| crystal | case | method | remark | result |
|---|---|---|---|---|
| an extra S atom in amorphous MoN | mean over cells, without zero-point energy | RPBE on rescaled r²SCAN geometries | not checked against measurements; an unconverged hop may be higher; leaves out a cell with no converged saddle; for H in metallic glasses such barriers are mostly above the measured ones; a learned potential made the glass | permeation activation energy (per atom, referenced to gas-phase triplet S2) 2.79 eV |
| one additional O atom incorporated in an amorphous TiB2 matrix | one supercell, rate-limiting saddle of the lowest-barrier percolating path, B at 1.45 Å and Ti at 1.95, 2.06 and 2.43 Å nearby, without ZPE | PBEsol on rescaled r²SCAN geometries | not checked against measurements; the glass itself settled at a saddle, which makes this unsure; an unconverged hop may be higher; a lower path may have been missed; for H in metallic glasses such barriers are mostly above the measured ones; a learned potential made the glass | permeation activation energy (per atom, referenced to gas-phase triplet O2) 0.66 eV |
| an extra F atom in amorphous W64B20N16 | in one cell, at the highest saddle of the easiest endless path, with nearby atoms W 2.02, W 2.07, W 2.31, W 2.41 Å away, without zero-point energy | DFT-r2SCAN | not checked against measurements; a cell of the glass isn't fully settled; the settled glass's own saddles weren't calculated, which makes the barrier unsure; an unconverged hop may be higher; for H in metallic glasses such barriers are mostly above the measured ones; a learned potential made the glass | permeation activation energy EP per atom with respect to F2 gas 0.49 eV |
| one additional O atom incorporated in an amorphous Ru50Ti50 matrix | in one cell, at the highest saddle of the easiest endless path, with nearby atoms Ti 1.91, Ti 1.96, Ti 2.04, Ru 2.13 Å away, without zero-point energy | PBEsol on rescaled r²SCAN geometries | not checked against measurements; for H in metallic glasses such barriers are mostly above the measured ones; a learned potential made the glass | permeation activation energy (per atom, referenced to gas-phase triplet O2) -2.85 eV; diffusion activation energy 1.52 eV |
| one additional O atom incorporated in an amorphous Pd80Si20 matrix | in one cell, at the highest saddle of the easiest endless path, with nearby atoms Pd 2.04, Pd 2.04, Pd 2.08, Pd 2.25 Å away, without zero-point energy | RPBE on rescaled r²SCAN geometries | not checked against measurements; for H in metallic glasses such barriers are mostly above the measured ones; a learned potential made the glass | permeation activation energy (per atom, referenced to gas-phase triplet O2) 1.04 eV; diffusion activation energy 1.43 eV |
| an extra B atom in amorphous WN | in one cell, at the highest saddle of the easiest endless path, with nearby atoms N 1.43, W 2.11, W 2.43, W 2.55, W 2.59, W 2.69 Å away, without zero-point energy | DFT-r2SCAN | not checked against measurements; one hop may have a higher saddle; an unconverged hop may be higher; for H in metallic glasses such barriers are mostly above the measured ones; a learned potential made the glass | Ea,P per atom (α-rhombohedral B as reference) 2.04 eV |
| an extra He atom in amorphous Ti35Si22N43 | in one cell, at the highest saddle of the easiest endless path, with nearby atoms Ti 1.93, Ti 2.21, N 2.25 Å away, without zero-point energy | RPBE on rescaled r²SCAN geometries | not checked against measurements; for H in metallic glasses such barriers are mostly above the measured ones; a learned potential made the glass | activation energy of permeation per atom, from He gas 2.77 eV |
| one additional F atom incorporated in an amorphous Ru80P20 matrix | in one cell, at the highest saddle of the easiest endless path, with nearby atoms Ru 2.09, Ru 2.16, Ru 2.19, Ru 2.24 Å away, without zero-point energy | RPBE on rescaled r²SCAN geometries | not checked against measurements; for H in metallic glasses such barriers are mostly above the measured ones; a learned potential made the glass | permeation activation energy EP per atom with respect to F2 gas 1.29 eV; diffusion activation energy 1.90 eV |
| one additional N atom incorporated in an amorphous Ta50Si20N30 matrix | in one cell, at the highest saddle of the easiest endless path, with nearby atoms Si 1.70, Si 1.78, Ta 2.11, Ta 2.19 Å away, without zero-point energy | RPBE on rescaled r²SCAN geometries | not checked against measurements; exchange with the host's own atoms wasn't searched, and may be easier; for H in metallic glasses such barriers are mostly above the measured ones; a learned potential made the glass | permeation activation energy EP per atom with respect to N2 gas 1.24 eV |
| an extra B atom in amorphous W2N | in one cell, at the highest saddle of the easiest endless path, with nearby atoms W 2.03, W 2.11, N 2.31, W 2.41, W 2.53 Å away, without zero-point energy | PBEsol on rescaled r²SCAN geometries | not checked against measurements; a cell of the glass isn't fully settled; the settled glass's own saddles weren't calculated, which makes the barrier unsure; for H in metallic glasses such barriers are mostly above the measured ones; a learned potential made the glass | Ea,P per atom (α-rhombohedral B as reference) 1.27 eV; diffusion activation energy 2.41 eV |
| an extra C atom in amorphous Ti42C17N41 | mean over cells, without zero-point energy | DFT-r2SCAN | not checked against measurements; an unconverged hop may be higher; the glass itself settled at a saddle, which makes this unsure; one hop may have a higher saddle; exchange with the host's own atoms wasn't searched, and may be easier; for H in metallic glasses such barriers are mostly above the measured ones; a learned potential made the glass | Q_perm per atom, from diamond 3.26 eV |
| an extra F atom in amorphous Al60Ti40 | in one cell, at the highest saddle of the easiest endless path, with nearby atoms Al 1.84, Ti 2.12, Al 2.20 Å away, without zero-point energy | RPBE on rescaled r²SCAN geometries | not checked against measurements; for H in metallic glasses such barriers are mostly above the measured ones; a learned potential made the glass | permeation activation energy EP per atom with respect to F2 gas -1.88 eV; diffusion activation energy 1.16 eV |
| one additional He atom incorporated in an amorphous Ta36Si14N50 matrix | in one cell, at the highest saddle of the easiest endless path, with nearby atoms Ta 1.84, Si 2.06, N 2.17 Å away, without zero-point energy | PBEsol on rescaled r²SCAN geometries | not checked against measurements; for H in metallic glasses such barriers are mostly above the measured ones; a learned potential made the glass | activation energy of permeation per atom, from He gas 3.68 eV; diffusion activation energy 3.06 eV |
| an extra S atom in amorphous TiN | mean over cells, without zero-point energy | RPBE on rescaled r²SCAN geometries | not checked against measurements; an unconverged hop may be higher; one hop may have a higher saddle; for H in metallic glasses such barriers are mostly above the measured ones; a learned potential made the glass | permeation activation energy (per atom, referenced to gas-phase triplet S2) 2.09 eV |